Q: What does DFT-r2SCAN give for LaYPS (R3m, rhombohedral) (remark: metallic, and in good metals electrons carry most of the heat)?
A: The κ_el at 300 K from the Wiedemann–Franz relation is 44 W/m·K, the B/G is 1.63, the longitudinal sound velocity is 5.59 km s⁻¹, the transverse wave speed c_T is 3.25 km s⁻¹, the mean acoustic wave velocity is 3.61 km s⁻¹, the Debye temperature θ_D is 371 K and the minimum lattice contribution to the thermal conductivity is 0.80 W/m·K.

Q: What does DFT-r2SCAN give for KSbClF3 (Pbca, orthorhombic)?
A: The m_h* (∥ a) is 8.0 m₀ and the hole effective mass along the b axis is 8.9 m₀.

Task: estimate the DFT-HSE06 result for TmHIBr (R3m, rhombohedral) (remark: 4f levels left out).
Answer: calculated band gap E_g 4.09 eV

Task: estimate the DFT-r2SCAN result for Sr3Au2Sn2 intermetallic (C2/m, monoclinic).
Answer: elastic constant C44 29.1 GPa, elastic constant C55 25.1 GPa, elastic constant C66 15.3 GPa, elastic constant C15 4.0 GPa, elastic constant C25 7.4 GPa and elastic constant C35 7.5 GPa

Q: What does r2SCAN+U give for Ag2PbPuBr8 (P-1)?
A: The shortest Ag–Br distance is 2.61 Å, the shortest Pu–Br distance is 2.75 Å and the shortest Pb–Br distance is 3.00 Å.

Task: estimate the DFT-r2SCAN result for Zr2Ga2Al intermetallic (Fdd2, orthorhombic).
Answer: plasma energy ħω_p 3.32 eV, rms band velocity at the Fermi level 3.81 ×10⁵ m/s, ρ·λ 18.4 ×10⁻¹⁶ Ω m², lowest Drude plasma frequency 2.62 eV, Drude plasma energy (maximum over directions) 3.85 eV and ρλ along the most favorable axis 14.6 ×10⁻¹⁶ Ω m²

Q: What does r2SCAN+U+rVV10 give for NaMnGe2Cl8 (P-1)?
A: The in-plane effective electron mass m*_e,∥ is 16 m₀, the conduction-band density-of-states effective mass is 11 m₀, the effective density of states in the conduction band at 300 K is 9.1e+20 cm⁻³, the ΔE to next CB (same spin) is 2.54 eV, the hole effective mass m_p* is 2.3 m₀ and the in-plane hole effective mass is 4.8 m₀.

Task: estimate the DFT-HSE06 result for K3HSe2O8 (C2/c, monoclinic).
Answer: calculated band gap E_g 5.92 eV